Simulation summary

* KSm2Sb3Se8 in Pnma: r2SCAN meta-GGA high-frequency dielectric constant 13.23
* Ag1 Br2 Na1 in Pmmn: HSE06 hybrid DFT theoretical bandgap 3.0 eV
* NiAs-type barium oxide in P6₃/mmc: r2SCAN meta-GGA ΔHf -2.7 eV atom⁻¹; vs observed: BaO (NaCl type, Fm-3m): formation enthalpy -553.5 kJ/mol, or -2.868 eV/atom (298 K)
* zinc indium selenide in I-4: r2SCAN meta-GGA me* 0.15 m_0
* Be2 W1 in Fd-3m: r2SCAN meta-GGA net magnetic moment μ 0.0 μB/atom
* gamma-potassium carbonate: HSE06 hybrid DFT theoretical bandgap 5.8 eV
* Na4CaBi2 in R-3m: HSE06 hybrid DFT theoretical Eg^dir 0.47 eV
* Cl6 Ge1 La1 Tl1 in P3: r2SCAN+rVV10 net magnetic moment μ 0.0 μB/atom